Computed values

When an O atom (neighbours Ga at 1.84 Å (which has 4 O), Zn at 2.04 Å (5 O), In at 2.13 Å (6 O)) in amorphous form of InGaZnO$_4$ (sample 8, generated by quenching, no defect introduced, smeared by 1 eV, energy axis anchored to the peak position measured for ZnO) is calculated with r²SCAN with a full core hole (remark: such values missed their lab check; a learned potential made the glass), the leading-edge position of the O K-edge XAS at σ$_{abs}$ = 0.25 Mb is 531.68 eV, the absorption-weighted mean photon energy ⟨E⟩ at the O K edge from 528 to 548 eV is 538.69 eV, the O K-edge NEXAFS peak position (1st of 2) is 534.3 eV and the energy position of oxygen K-edge XANES peak 2 of 2 is 538.0 eV.
When an O atom (neighbours Ga at 1.88 Å (which has 5 O), Ga at 1.89 Å (4 O), In at 2.17 Å (5 O)) in amorphous indium gallium oxide with an atomic In:Ga ratio of 1:1 (sample 1, generated by quenching, no defect introduced, smeared by 1 eV, energy axis anchored to the peak position measured for ZnO) is calculated with LAK with a full core hole on r²SCAN geometries (remark: such values missed their lab check; a learned potential made the glass), the leading-edge position of the O K-edge XAS at σ$_{abs}$ = 0.25 Mb is 532.17 eV, the absorption-weighted mean photon energy ⟨E⟩ at the O K edge from 528 to 548 eV is 538.82 eV, the O K-edge NEXAFS peak position (1st of 3) is 534.7 eV, the energy position of oxygen K-edge XANES peak 2 of 3 is 537.9 eV and the position of the 3rd of 3 oxygen K-edge X-ray absorption peaks is 544.6 eV.
When an O atom (neighbours Ga at 1.91 Å (which has 5 O), In at 2.06 Å (5 O), In at 2.09 Å (5 O)) in amorphous indium gallium zinc oxide with an atomic ratio of In:Ga:Zn = 2:1:1 (sample 1, generated by quenching, no defect introduced, smeared by 1 eV, energy axis anchored to the peak position measured for ZnO) is calculated with r²SCAN with a full core hole (remark: such values missed their lab check; a learned potential made the glass), the leading-edge position of the O K-edge XAS at σ$_{abs}$ = 0.25 Mb is 531.85 eV, the absorption-weighted mean photon energy ⟨E⟩ at the O K edge from 528 to 548 eV is 538.76 eV, the O K-edge NEXAFS peak position (1st of 4) is 534.3 eV, the energy position of oxygen K-edge XANES peak 2 of 4 is 537.0 eV, the position of the 3rd of 4 oxygen K-edge X-ray absorption peaks is 541.9 eV and the photon energy of the 4th of 4 absorption maxima at the oxygen K edge is 546.4 eV.
When an O atom (neighbours Zn at 1.88 Å (which has 4 O), In at 2.13 Å (5 O), In at 2.26 Å (6 O), In at 2.48 Å (6 O)) in amorphous indium gallium zinc oxide with an atomic ratio of In:Ga:Zn = 1:1:2 (sample 2, generated by quenching, no defect introduced, smeared by 1 eV, energy axis anchored to the peak position measured for ZnO) is calculated with r²SCAN with half a core hole (remark: such values missed their lab check; a learned potential made the glass), the leading-edge position of the O K-edge XAS at σ$_{abs}$ = 0.25 Mb is 531.17 eV, the absorption-weighted mean photon energy ⟨E⟩ at the O K edge from 528 to 548 eV is 538.44 eV, the O K-edge NEXAFS peak position (1st of 4) is 532.9 eV, the energy position of oxygen K-edge XANES peak 2 of 4 is 536.0 eV, the position of the 3rd of 4 oxygen K-edge X-ray absorption peaks is 538.4 eV and the photon energy of the 4th of 4 absorption maxima at the oxygen K edge is 545.9 eV.
When an O atom (neighbours Ga at 1.92 Å (which has 4 O), Ga at 1.96 Å (5 O), Zn at 1.99 Å (4 O), In at 2.27 Å (6 O)) in amorphous indium gallium zinc oxide with an atomic ratio of In:Ga:Zn = 4:1:1 (sample 4, generated by quenching, no defect introduced, smeared by 1 eV, energy axis anchored to the peak position measured for ZnO) is calculated with r²SCAN with a full core hole (remark: such values missed their lab check; a learned potential made the glass), the leading-edge position of the O K-edge XAS at σ$_{abs}$ = 0.25 Mb is 532.74 eV, the absorption-weighted mean photon energy ⟨E⟩ at the O K edge from 528 to 548 eV is 538.60 eV, the O K-edge NEXAFS peak position (1st of 2) is 534.9 eV and the energy position of oxygen K-edge XANES peak 2 of 2 is 537.6 eV.
When an O atom (neighbours In at 2.10 Å (which has 6 O), In at 2.11 Å (6 O), In at 2.17 Å (6 O), Zn at 2.34 Å (5 O)) in amorphous indium gallium zinc oxide with an atomic ratio of In:Ga:Zn = 4:2:3 (sample 2, generated by quenching, no defect introduced, smeared by 1 eV, energy axis anchored to the peak position measured for ZnO) is calculated with LAK with a full core hole on r²SCAN geometries (remark: such values missed their lab check; a learned potential made the glass), the leading-edge position of the O K-edge XAS at σ$_{abs}$ = 0.25 Mb is 531.34 eV, the absorption-weighted mean photon energy ⟨E⟩ at the O K edge from 528 to 548 eV is 538.30 eV, the O K-edge NEXAFS peak position (1st of 2) is 533.2 eV and the energy position of oxygen K-edge XANES peak 2 of 2 is 539.0 eV.